Simulation summary

- IrCo<sub>2</sub>Ni<sub>2</sub>Al<sub>5</sub> (P4mm): HSE06 net magnetic moment μ 0.23 μB per atom
- YHSe<sub>2</sub> (P2<sub>1</sub>/m), isolated sheet, 1 layer: HSE06+D3 valence band maximum below the vacuum level 6.58 eV
- Ba<sub>2</sub>TiNbO<sub>6</sub> (P4/mmm), neutral oxygen vacancy (next to 1 Nb and 1 Ti), 30-atom cell, from the pure elements: MACE-MPA-0 (machine-learned potential) energy of formation 5.88 eV
- Ti3B2 (P4/mbm): HSE06 DOS within ~0.4 eV of E<sub>F</sub> 0.741 states/eV per atom
- Mg2IrInO6 (R3): PBEsol (remark: not the ground state) calculated maximum gap around the Fermi energy 1.600 eV, calculated HOMO-LUMO gap 0.000 eV
- BaPd<sub>2</sub>Al (Pmmn): PBEsol V/N 23.3 Å³ per atom
- Mg5MnPt6 (Immm): PBEsol+DMFT largest lasting magnetic moment of any d shell in the paramagnetic regime 3.962 μB, maximum short-time (τ = 0) d-shell moment 4.054 μB
- Sc3RuGa2Al3 (P-62m), (10-10) surface, 22.9 Å film: r2SCAN average nearest-neighbour interatomic distance 2.641 Å, film thickness (nucleus to nucleus) 21.71 Å, closest atom–atom distance 2.519 Å
- ordered Sr<sub>0.8</sub>Ca<sub>0.2</sub>S (I4/mmm), (100)-oriented surface, 8.4 Å film: HSE06 average nearest-neighbour interatomic distance 2.849 Å, film thickness (nucleus to nucleus) 6.392 Å, closest atom–atom distance 2.766 Å
- ordered Ga<sub>0.2</sub>Al<sub>0.8</sub>N (I-4): PET-OMat-S+D3(BJ) (machine-learned potential) enthalpy of formation -1.35 eV per atom
- Heusler YAg<sub>2</sub>In, (110)-oriented surface, 7.3 Å film: HISS (remark: doubtful: it includes the strain energy of another functional's geometry) γ<sub>surf</sub> 1.12 J m⁻²
- LuAgSn (P-62m), gold at the silver position, 16.7% Au: HSE12 DOS within ~0.4 eV of E<sub>F</sub> 0.108 states/eV per atom
- YPd5Al2 (Fmmm): r2SCAN (remark: doubtful) DOS within ~0.4 eV of E<sub>F</sub> 0.252 states/eV per atom
- Fe<sub>2</sub>Co<sub>2</sub>Ni (R3m), (11-20)-oriented surface, 6.2 Å film: AM05 workfunction 3.78 eV
- MgCdZnSe<sub>3</sub> (Imm2), neutral hydrogen interstitial defect, 30-atom cell: RS-DDH (remark: doubtful) calculated maximum gap around the Fermi energy 1.599 eV
- W<sub>2</sub>Au<sub>10</sub>Zn<sub>3</sub>Pd (Amm2): PBEsol enthalpy of formation 0.11 eV per atom
- TaFeSi (Pnma), tungsten at the tantalum position, 1 in 8: mBEEF DOS within ~0.4 eV of E<sub>F</sub> 0.633 states/eV per atom
- Yb4As3 (I-43d), Sr substituting for Yb, 1 in 16: TASK DOS within ~0.4 eV of E<sub>F</sub> 0.590 states/eV per atom
- delta-Al<sub>3</sub>Ni<sub>2</sub> (P-3m1): PBEsol+SOC DOS within ~0.4 eV of E<sub>F</sub> 0.291 states/eV per atom
- SnGe<sub>11</sub> (Pm), phosphorus at the germanium position (site 1 of 11), 1 in 44: r²SCAN+SOC (remark: doubtful) DOS within ~0.4 eV of E<sub>F</sub> 0.104 states/eV per atom
- Rb<sub>4</sub>PtAs<sub>2</sub> (R-3m): PET-OMat-S (machine-learned potential) V/N 41.3 Å³ per atom
- CaCo<sub>4</sub>As<sub>2</sub>, (100)-oriented film, about 14 Å thick (on the ordered crystal's own axes), with Sb for the outermost As: r2SCAN DOS within ~0.2 eV of E<sub>F</sub> 0.690 states/eV per atom, spin polarisation of the electronic states near the Fermi level -18.14 %, highest spin magnetic moment among all atomic sites 1.804 μB
- TiNiGe half-Heusler: PBEsol G<sub>VRH</sub> 91.27 GPa, Young's modulus (Voigt–Reuss–Hill average) 230.3 GPa, elastic stiffness coefficient c<sub>11</sub> 266.1 GPa, elastic stiffness coefficient c<sub>12</sub> 108.3 GPa, elastic stiffness coefficient c<sub>44</sub> 100.6 GPa, isotropic Poisson ratio (VRH) 0.262
- NbRu2Al (Fm-3m), Bi substituting for Nb, 25% Bi: r2SCAN DOS within ~0.4 eV of E<sub>F</sub> 0.099 states/eV per atom